First-principles data

Calculations on a Si atom (bonded to 4 O at 1.61 to 1.62 Å; 4.2 Å from the defect's centre; 5.1 Å into the amorphous SiO2 from the interface at the C face (000-1) of 4H-SiC) at interstitial H (charge +1; 3.8 Å into the amorphous SiO2 from the interface at the Si face (0001) of 4H-SiC) in a stack of SiO$_{2}$ on the {0001} faces of 4H-SiC with r2SCAN ΔSCF on HSE06 geometries (remark: atoms' shifts narrowly missed their lab check; one small model of the interface; a bond of the stack has broken; the frozen core made Si's shifts 12% too large in test molecules) yield a Si 2p core-level shift relative to the same atom in the defect-free structure of 0.45 eV.

Calculations on the mean line of the regular Si atoms inside the amorphous SiO2 in a stack of SiO$_{2}$ on strain-relaxed Si$_{0.75}$Ge$_{0.25}$(001) with r2SCAN ΔSCF on HSE06 geometries (remark: one small model of the interface; the alloy is an ordered stand-in; the frozen core made Si's shifts 12% too large in test molecules; includes this model's interface dipole) yield a Si 2p core-level shift with respect to the mean binding energy in the Si$_{0.75}$Ge$_{0.25}$ interior of 4.34 eV.

Calculations on a W$_\text{i}$ center in silicon (charge 0, atom: Si with 4 Si at 2.33 to 2.40 Å and 1 W at 2.43 Å, 2.4 Å from the defect) with PBEsol ΔSCF on r2SCAN geometries (remark: such values missed their lab check; one k-point can split like atoms by about 0.3 eV; the frozen core may make Si's shifts 10 to 20% too large) yield a ΔE$_{B}$(Si 2p) relative to the perfect crystal of 0.28 eV.

Calculations on a Si atom (bonded to 1 F at 1.60 Å and 3 Si at 2.34 to 2.40 Å; bonded to the added F; 1.4 Å into the Si from the interface) at a Si dangling bond (backed by three Si) with added F (charge 0; 0.6 Å into the Si from the interface) in a stack of nitrided SiO$_{2}$ film on the Si(001) substrate with HSE06 ΔSCF (remark: atoms' shifts narrowly missed their lab check; one small model of the interface; the frozen core made Si's shifts 12% too large in test molecules) yield a Si 2p core-level shift relative to the mean binding energy inside defect-free Si of 1.12 eV.

Calculations on a Si$_\text{Ga}$-N$_\text{O}$ pair in IGZO [P2/m] (Ga and Zn ordered in rows, charge +2, on the O site with 2 Ga at 1.90 Å and 2 Zn at 1.99 to 2.34 Å, atom: Si with 4 O at 1.64 to 1.82 Å and 1 N at 1.74 Å, part of the defect) with HSE06 ΔSCF on r2SCAN geometries (remark: such values missed their lab check; the frozen core may make Si's shifts 10 to 20% too large) yield a Si 2p XPS chemical shift vs. Si on the Ga site (q = +1) of 0.26 eV.

Calculations on a Si atom (bonded to 3 N at 1.80 to 2.12 Å; 3.4 Å from the defect's centre; 6.3 Å into the amorphous Si3N4 from the interface) at an N vacancy (charge -2; spin moment 1 μB; 4.6 Å into the amorphous Si3N4 from the interface) in a stack of SiO$_{2}$ with an underlying Si$_{3}$N$_{4}$ layer with PBEsol ΔSCF on HSE06 geometries (remark: atoms' shifts narrowly missed their lab check; one small model of the interface; the mean of any spin-split line; atoms move off their sites; the frozen core made Si's shifts 12% too large in test molecules) yield a Si 2p core-level shift relative to the same atom in the defect-free structure of -2.40 eV.

With PBEsol ΔSCF on HSE06 geometries, we obtain for a Si atom (bonded to 4 N at 1.69 to 1.74 Å; 5.0 Å into the amorphous Si3N4 from the interface at the N face (000-1) of Al0.25Ga0.75N) in a stack of Al$_{0.25}$Ga$_{0.75}$N capped with Si$_{3}$N$_{4}$ on its polar surfaces (remark: atoms' shifts narrowly missed their lab check; one small model of the interface; the frozen core made Si's shifts 12% too large in test molecules) a Si 2p CLS vs. mean BE inside a-Si$_{3}$N$_{4}$ of -0.42 eV, an initial-state Si 2p core-level shift with respect to the average line position inside the a-Si$_{3}$N$_{4}$ of -0.52 eV and a final-state contribution to the Si 2p core-level shift relative to the mean line inside the amorphous Si$_{3}$N$_{4}$ of 0.10 eV.

With HSE06 ΔSCF on r2SCAN geometries, we obtain for a W$_\text{i}$ center in 4H-silicon carbide (4H polytype, charge +2, atom: Si with 3 C at 1.76 to 1.92 Å and 1 W at 2.24 Å, 2.2 Å from the defect) (remark: such values missed their lab check; the frozen core may make Si's shifts 10 to 20% too large) a silicon 2p core-electron binding energy minus its value at the same site in the defect-free lattice of 1.12 eV and a Si 2p binding energy minus its site-averaged value in the defect-free lattice of 1.14 eV.